Simulation summary

| Compound | Space group | Functional | Result |
|---|---|---|---|
| Ca2PdAg3 | Cm | r²SCAN | mean atoms-in-molecules (AIM) basin volume for Ca 14.6 Å^3; mean atoms-in-molecules (AIM) basin volume for Pd 26.9 Å^3; mean atoms-in-molecules (AIM) basin volume for Ag 25.7 Å^3 |
| Zr(BH4)4 | P-43m | r²SCAN+rVV10 | rate of change of the band gap with pressure -218 meV/GPa; calculated band gap volume deformation potential 1.77 eV; calculated direct-gap volume deformation potential aV 2.14 eV; bulk modulus under hydrostatic loading 8.1 GPa |
| C15H9F9Sn | P-1 | r²SCAN+rVV10 | shortest C–H bond length 1.09 angstrom; shortest C–F bond length 1.33 angstrom; distance between nearest carbon atoms 1.38 angstrom; shortest Sn–C bond length 2.14 angstrom |
| Ti2Mn2Ir2AlSi | P-4m2 | r²SCAN | ρλ figure of merit along the worst transport axis 440 ×10⁻¹⁶ Ω m²; spin polarization of the current -73 % |